scalar-relativistic r2SCAN run on pair of neutral B and Rh atoms in vacuum, lowest electronic state found, spin-unrestricted finished: net number of unpaired spins at a separation of 0.4 Å = 0.00, net number of unpaired spins at a separation of 0.45 Å = 0.00, net number of unpaired spins at a separation of 0.5 Å = 0.00, net number of unpaired spins at a separation of 0.6 Å = 0.00, net number of unpaired spins at a separation of 0.9 Å = 0.00, net number of unpaired spins at a separation of 1 Å = 0.00